DFT results

| Crystal | Space group | Method | Result |
|---|---|---|---|
| rhombohedral SnCo$_2$Ti$_2$ | R-3m | r2SCAN | absorptive part of the interband relative permittivity at 0.5 eV 16; absorptive part of the interband relative permittivity at 0.75 eV 14; absorptive part of the interband relative permittivity at 1 eV 17; absorptive part of the interband relative permittivity at 1.25 eV 23; absorptive part of the interband relative permittivity at 1.5 eV 23; absorptive part of the interband relative permittivity at 2 eV 25 |
| monoclinic C$_{16}$H$_{15}$NO$_5$ | P2$_1$ | r²SCAN with spin–orbit coupling | valence-band spin-splitting energy 0.00 meV; conduction band spin-splitting energy 0.00 meV |
| orthorhombic SnInCuS$_4$ | Imma | r²SCAN shifted to the HSE06 gap | refractive index n along [100] at λ = 589 nm 3.06; refractive index along the b axis at 589 nm 3.10; refractive index along the c axis at 589 nm 3.08 |
| monoclinic CrCaBaF$_7$ | P2/c | r²SCAN+U shifted to the HSE06 gap | n(0) 1.53; high-frequency dielectric constant 2.33; refractive index n (λ = 589 nm) 1.54; long-wavelength birefringence 0.015; birefringence Δn at 589 nm 0.015; constringence 84 |